Within DFT-r2SCAN, MnCo4In3 in C2/m is found to have a DOS near EF (about ±0.4 eV) of 0.916 states/eV per atom, a DOS spin polarization near EF of -48.31 % and a largest single-site spin moment (m_max) of 3.648 μ_B.

TiPtPd2 in P4/mmm was studied in r²SCAN+SOC, where its volume per atom equals 14.8 Å^3/atom.

GeSi11 in Fmm2 was studied in vdW-DF3-opt1, where its calculated HOMO-LUMO energy gap ΔEHL equals 0.172 eV.

Within DFT-PBEsol, Si substituting for Nb in beta-Nb2C in P-31m (1 in 18) is found to have a DOS near EF (about ±0.4 eV) of 0.458 states/eV per atom.

A (001) film of W-Al compound WAl (thickness ~11 Å, Si replacing the outermost Al atoms) was studied in DFT (LDA), where its electron work function equals 4.09 eV.

Within DFT-HSE06, V substituting for Sc in wolframite-type ScTaO4 in P2/c (1 in 4) is found to have a calculated largest Eg near the Fermi energy of 3.241 eV, a calculated HOMO-LUMO energy gap ΔEHL of 3.241 eV, a total magnetization of the cell of 2 μ_B and a largest single-site spin moment (m_max) of 1.679 μ_B.

Within DFT-r2SCAN, a (10-10) film of Ti-Ir compound Ti4Ir3 (thickness ~13 Å, Hf replacing the outermost Ti atoms) is found to have an electron work function of 3.51 eV.

A S_F center (site 1 of 3) in NiBF5 in C2/c (1/20 substitution) was studied in BEEF-vdW (remark: not the ground state; doubtful: it includes the strain energy of another functional's geometry), where its ΔE_sub equals 3.90 eV.